DFT results

Formula; Space group; Case; Method; Result
NbTaC₂; P4/mmm, no. 123; -0.75% uniaxial strain along [110]; DFT-r2SCAN; lowest Γ-point phonon frequency excluding acoustic modes (imaginary reported as negative) 177.1 1/cm
3C-SiC; F-43m; +1% biaxial strain in the (001) plane; EDIP (force field); lowest Γ-point phonon frequency excluding acoustic modes (imaginary reported as negative) 1079 1/cm
Bi₂CaO₄; Cmcm, no. 63; -; DFT-PBE; "lowest Γ-point phonon frequency excluding acoustic modes (imaginary reported as negative) -97.47 1/cm; orientationally averaged electronic relative permittivity εr,∞ 7.157; long-wavelength index of refraction (isotropic average) 2.675"
TiSiC₂; P6₃mc, no. 186; -3% uniaxial strain along [0001]; DFT-PBE; "lowest Γ-point phonon frequency excluding acoustic modes (imaginary reported as negative) 91.27 1/cm; orientationally averaged electronic relative permittivity εr,∞ 12.51; long-wavelength index of refraction (isotropic average) 3.538"